Calculated properties

| Compound | Case | Method | Remark | Result |
|---|---|---|---|---|
| the reaction Ta(CH3O)4(NH3)* → Ta(CH3O)4(NH2)* + H* on N-terminated ε-TaN(10-11) | - | harmonic transition-state theory on rev-vdW-DF2 | this method missed its lab check on barriers | log10 k_f(200 °C) in s⁻¹ 4.2; log10 k_f(300 °C) in s⁻¹ 5.8; log10 k_f(400 °C) in s⁻¹ 6.9 |
| Si3H8* dissociation into SiH3SiH2SiH2* and H* on the Si-terminated (112) surface of tetragonal MoSi2 with 6.5 preadsorbed Br atoms per nm² | slab cell with a surface area of 1.24 nm² | harmonic transition-state theory on r²SCAN+rVV10//rev-vdW-DF2 | the same calculation in rev-vdW-DF2 missed its lab check on clean surfaces' barriers; the surface itself rearranges; the layer has a lower arrangement that the search missed; the layer rearranges into a higher form than its reference, and a lower one may exist | log10 k_f(200 °C) in s⁻¹ 0.8; log10 k_f(300 °C) in s⁻¹ 2.7; log10 k_f(400 °C) in s⁻¹ 4.0 |
| surface reaction Mo(HI)(NH)I(ads) → Mo(NH)I(ads) + HI(ads) on Mo/N-terminated β-Mo2N(001) | - | harmonic transition-state theory on RPBE//rev-vdW-DF2 | the program warned about an electronic state | log10 k_f(200 °C) in s⁻¹ 12.2; log10 k_f(300 °C) in s⁻¹ 12.3; log10 k_f(400 °C) in s⁻¹ 12.4; log10 of the reverse reaction rate per site in s⁻¹ at unit coverages and 300 °C 10.9 |
| scission of surface-bound RuCl(CO) into surface-bound RuCl and CO on the Al/Ru termination of RuAl(110) | - | harmonic transition-state theory on rev-vdW-DF2 | this method missed its lab check on barriers; the barrier may be too low, as DFT didn't follow the whole path; an earlier saddle may be higher | log10 k_f(200 °C) in s⁻¹ 9.0; log10 k_f(300 °C) in s⁻¹ 9.8; log10 k_f(400 °C) in s⁻¹ 10.4; log10 of the reverse reaction rate per site in s⁻¹ at unit coverages and 300 °C 5.9 |
| the reaction SiHOC(CH3)(CHC(CH3)(O))* → SiOC(CH3)(CHC(CH3)(O))* + H* on Ru(10-11) | - | harmonic transition-state theory on rev-vdW-DF2 | this method missed its lab check on barriers; the saddle is mainly another motion than the bond's breaking | log10 k_f(200 °C) in s⁻¹ 12.3; log10 k_f(300 °C) in s⁻¹ 12.4; log10 k_f(400 °C) in s⁻¹ 12.5; log10 of the reverse reaction rate per site in s⁻¹ at unit coverages and 300 °C 6.4 |
| elementary step acac* + NH3* -> Hacac* + NH2* on the Rh(100) surface | Hacac: acetylacetone (enol), acac: acetylacetonate | harmonic transition-state theory on RPBE//rev-vdW-DF2 | - | base-10 logarithm of the per-site forward rate constant in s⁻¹ at 200 °C and unit coverages 2.3; base-10 logarithm of the per-site forward rate constant in s⁻¹ at 300 °C and unit coverages 3.8; base-10 logarithm of the per-site forward rate constant in s⁻¹ at 400 °C and unit coverages 4.9; log10 of the reverse reaction rate per site in s⁻¹ at unit coverages and 300 °C 5.8 |
| the reaction SiF3CH3* → SiF2CH3* + F* on Ni/Si-terminated NiSi(010) (axes b < a < c) | - | harmonic transition-state theory on rev-vdW-DF2 | this method missed its lab check on barriers | log10 k_f(200 °C) in s⁻¹ 3.6; log10 k_f(300 °C) in s⁻¹ 5.0; log10 k_f(400 °C) in s⁻¹ 6.0; log10 of the reverse reaction rate per site in s⁻¹ at unit coverages and 300 °C 0.6; log₁₀ of the surface reaction probability per collision from the gas phase at 300 °C -8.3 |
| reaction CH3NC(CH3)NC* + O* → CH2NC(CH3)NC* + OH* on the Co(0001) surface | - | harmonic transition-state theory on r²SCAN+rVV10//rev-vdW-DF2 | the same calculation in rev-vdW-DF2 missed its lab check on barriers | base-10 logarithm of the per-site forward rate constant in s⁻¹ at 200 °C and unit coverages 1.4; base-10 logarithm of the per-site forward rate constant in s⁻¹ at 300 °C and unit coverages 3.3; base-10 logarithm of the per-site forward rate constant in s⁻¹ at 400 °C and unit coverages 4.6; log10 of the reverse reaction rate per site in s⁻¹ at unit coverages and 300 °C 2.4 |
| decomposition of surface-bound CH3OH to surface-bound CH2OH and H on Mo(110) with 8.0 coadsorbed O atoms per nm² | slab cell with a surface area of 1.12 nm² | harmonic transition-state theory on r²SCAN+rVV10//rev-vdW-DF2 | the same calculation in rev-vdW-DF2 missed its lab check on clean surfaces' barriers | log10 k_f(200 °C) in s⁻¹ 1.7; log10 k_f(300 °C) in s⁻¹ 3.5; log10 k_f(400 °C) in s⁻¹ 4.8; log10 of the reverse reaction rate per site in s⁻¹ at unit coverages and 300 °C 2.6 |
| transfer of one oxygen atom from HCOOH* to the surface, leaving CHOH*, on Ir(111) initially covered with 1.9 Cp rings/nm² | slab cell with a surface area of 1.61 nm² | harmonic transition-state theory on r²SCAN+rVV10//rev-vdW-DF2 | the same calculation in rev-vdW-DF2 missed its lab check on clean surfaces' barriers; the layer has a lower arrangement that the search missed | log10 k_f(200 °C) in s⁻¹ 3.6; log10 k_f(300 °C) in s⁻¹ 5.0; log10 k_f(400 °C) in s⁻¹ 6.1; log10 of the reverse reaction rate per site in s⁻¹ at unit coverages and 300 °C 6.2 |
| the reaction AlH(CH3)2* → Al(CH3)2* + H* on Al/Ni-terminated NiAl(110) precovered with 3.2 CH2CHCH2 per nm² | 0.94 nm² cell | harmonic transition-state theory on optB88-vdW//rev-vdW-DF2 | the same calculation in rev-vdW-DF2 missed its lab check on clean surfaces' barriers | log10 k_f(200 °C) in s⁻¹ 10.1; log10 k_f(300 °C) in s⁻¹ 10.7; log10 k_f(400 °C) in s⁻¹ 11.1; log10 γ (reaction probability per gas-phase collision with the surface, no blocking by the layer, 300 °C) 0.0 |
| ZrF2* + H* → ZrF* + HF* step on Al-terminated ZrAl3(110) with the D0₂₃ structure | - | harmonic transition-state theory on optB88-vdW//rev-vdW-DF2 | the same calculation in rev-vdW-DF2 missed its lab check on barriers; the saddle is only one stage's, and another may be higher; DFT didn't follow the whole path | base-10 logarithm of the per-site forward rate constant in s⁻¹ at 200 °C and unit coverages -11.6; base-10 logarithm of the per-site forward rate constant in s⁻¹ at 300 °C and unit coverages -7.1; base-10 logarithm of the per-site forward rate constant in s⁻¹ at 400 °C and unit coverages -4.0; log10 of the reverse reaction rate per site in s⁻¹ at unit coverages and 300 °C 10.9 |